Calculated properties

CaCN2 (R-3m, no. 166), biaxial ε_∥ = +1%, (0001) plane
functional: DFT (PBEsol)
lowest zone-center optical phonon frequency (negative if imaginary): 245.1 cm-1
ε_∞ (isotropic average): 3.417
mean long-wavelength refractive index: 1.848

TiSiC2 (R3m, no. 160)
functional: LDA (VWN)
calculated minimum direct band gap: 1.317 eV

HfSiO4 (R-3m, no. 166)
functional: r2SCAN meta-GGA
conduction-band effective mass: 0.87 m_0

matlockite-type BaFBr, under uniaxial strain of +2.4% in the [110] direction, other dimensions fixed
functional: DFT (PBE)
ΔE vs. the undeformed cell: 3.058 meV/atom
uniaxial normal stress (compression negative): 1.493 GPa

Zr2WHfSi4 (Pm, no. 6)
functional: DFT-LDA
formation enthalpy: -0.70 eV/atom

PtTe2 (P-3m1), -1.5% biaxial strain in the (10-10) plane, other dimensions held
functional: MACE-MPA-0 (machine-learned potential)
ΔE vs. the undeformed cell: 4.913 meV/atom
average in-plane stress (σ_xx + σ_yy)/2 (tensile > 0): -2.094 GPa

SnIn (P4/mmm, no. 123)
functional: r2SCAN meta-GGA
remark: doubtful: the k-mesh, or the interpolation on it, may be too coarse
N(E) within ~0.4 eV of E_F: 0.475 states/eV per atom

Ba2TiPbO6 (Amm2), -0.75% biaxial strain in the (001) plane
functional: DFT (PBE)
atomic volume: 15.0 A^3/atom